Simulation summary

formula, space group, case, observed, theory, remark, specific surface energy [J/m2]
Ag2In2GeS6, Cc, (110) surface, -, r²SCAN, -, 0.31
SnCrCuSe4 (121), Imma, -, -, r²SCAN, -, 0.52
ZnAg2SiTe4 (001), I-4, -, -, r2SCAN+rVV10, may be polar, 0.54
Ag2I3Br (10-1), P2_1/m, -, -, r2SCAN+rVV10, perhaps lowered by a distortion, 0.23
Au2I3Cl (121), P-1, -, -, r2SCAN+rVV10, perhaps lowered by a distortion, 0.22
AlGa2N3 (110), Cmc2_1, -, -, r²SCAN, -, 2.11
SnZrO4 (010), Cmmm, -, -, r²SCAN, -, 1.31
TaTi4B6 (010), Cmmm, -, -, r²SCAN, -, 2.37
Al9Co2 (10-2), P2_1/c, no spin, -, r²SCAN, -, 1.52
Bi3AlSb2O11, Pc, (011) surface, -, r²SCAN, -, 1.13
C12TeF10 (11-1), P2_1, -, -, r2SCAN+D4, -, 0.12
CrB4, Im-3m, "(211) surface, no spin", -, r²SCAN, -, 0.01
YPt2Zn4, P42/mnm, (301) surface, -, r²SCAN, -, 1.30
PaCl5, C2/c, (11-2) surface, -, r2SCAN+rVV10, -, 0.16
In3YN4 (31-3), Cm, -, -, r²SCAN, -, 1.38
Ti10Ga3Sb3, P-62m, (10-12) surface, -, r²SCAN, -, 1.61
MnCd2Te3 (110), I-4m2, -, -, r²SCAN, -, 0.36
PbI2Cl2 (210), C2/c, -, -, r2SCAN+rVV10, perhaps lowered by a distortion, 0.14
Bi3AgZr5 (10-10), P6_3/mcm, -, -, r²SCAN, -, 1.06
TaS3 (100), C2/m, -, -, r2SCAN+rVV10, -, 0.17
Sc2GeTe4 (001), C2/m, -, -, r²SCAN, -, 0.25
rutile TiO2, P42/mnm, (110) surface, "TiO2 (rutile, P42/mnm): mean surface energy = 2.2 J/m² (calorimetry)", r2SCAN+U+rVV10, -, 1.07
LaNiGe3, I4mm, "(100) surface, no spin", -, r²SCAN, -, 0.92
TiPdSi, Pnma, (210) surface, -, r²SCAN, -, 1.85
CaNaBr3 (0001), R-3, -, -, r²SCAN, -, 0.10
RhFe3 (103), P4/mmm, -, -, r²SCAN, -, 2.59
AlPdHf (120), Amm2, -, -, r²SCAN, -, 1.89
Ni5Th (20-21), P6/mmm, -, -, r²SCAN, -, 2.12
CaGeN2, I-42d, (102) surface, -, r²SCAN, -, 1.61
RuYCaSrO6 (001), Pc, -, -, r²SCAN, -, 1.19
FeB-type TiB (112), -, -, -, r²SCAN, -, 3.31
Pt5BaGe2 (100), Immm, -, -, r²SCAN, -, 0.97